Computed values

Q: What does DFT (PBE) give for KLi2AuO2 (Ama2)?
A: The E_form is -1.09 eV per atom.

Q: What does DFT (PBEsol) give for trigonal WTiCs₂Cl₆ (No. 164) (remark: doubtful: the gap is so narrow that the bands may be crossed or inverted)?
A: The calculated E_g^dir is 0.129 eV.

Q: What does EAM (force field) give for tetragonal Cu₄PtPdCo₂ (No. 99) (+1.5% biaxial strain parallel to (001))?
A: The mean atomic volume is 12.5 Å3/atom.

Q: What does DFT (PBEsol) give for monoclinic SnTeSe (No. 8)?
A: The mean atomic volume is 28.9 Å3/atom.

Q: What does DFT (PBEsol) give for Co5Ge2Si3 (P4/mmm) (at 4 GPa)?
A: The mean atomic volume is 10.8 Å3/atom.

Q: What does PBE+D3(BJ) give for hexagonal MoTiS₄ (No. 187)?
A: The elastic stiffness constant C44 is 11.80 GPa and the ν_VRH is 0.264.

Q: What does DFT (PBE) give for orthorhombic LaRbSi₄ (No. 47)?
A: The DOS within ~0.2 eV of E_F is 0.305 states/eV per atom.

Task: estimate the rev-vdW-DF2 result for tetragonal Al₂SrTe₄ (No. 97) (constrained to the BaAl₂Te₄ lattice).
Answer: elastic stiffness constant C33 62.80 GPa, elastic stiffness constant C44 16.24 GPa, ν_VRH 0.241, longitudinal wave speed c_L in a polycrystal 2.928 km/s, aggregate shear-wave velocity V_S 1.710 km/s and Debye temperature from elastic constants 171.5 K

Task: estimate the PET-OMat-S (machine-learned potential) result for rhombohedral TaLi₇O₆ (No. 146).
Answer: mean atomic volume 9.4 Å3/atom

Q: What does DFT (PBEsol) give for orthorhombic CSi₃O₈ (No. 65)?
A: The mean atomic volume is 7.5 Å3/atom.

Q: What does r2SCAN+D3(BJ) give for SnMoS3Se (P3m1)?
A: The E_form is -0.51 eV per atom.

Task: estimate the DFT (PBE) result for cubic AlV₃ (No. 223) (constrained to the V₃Ga lattice).
Answer: average nearest-neighbor distance ⟨d_NN⟩ 2.464 Å and average of the 12 shortest interatomic distances from the Al site 2.676 Å

Task: estimate the HSE06@PBE result for SnSi3 (P-4m2) (+1.5% uniaxial strain along [110]).
Answer: calculated band gap 0.74 eV

Task: estimate the optB88-vdW result for orthorhombic In₂Ag₉Au (No. 65) (remark: doubtful: it includes the strain energy of another functional's geometry).
Answer: E_form -0.02 eV per atom

When SiO2 (amorphous) is measured, the electron mass is 0.5 m_e (film, tunnelling effective mass, thermally grown thin oxide, Fowler-Nordheim tunnelling).
Q: What does DFT (PBEsol) give for SiO2 (P6222)?
A: The m_e* is 0.52 m₀.

Q: What does PBE+D3(BJ) give for trigonal Mo₃WS₃Se₅ (No. 156) (-3.6% biaxial strain parallel to (0001))?
A: The hole effective mass m_h* harmonically averaged over directions is 1.715 m₀, the ΔE vs. the undeformed cell is 41.19 meV/atom and the average in-plane stress (tensile positive) is -10.18 GPa.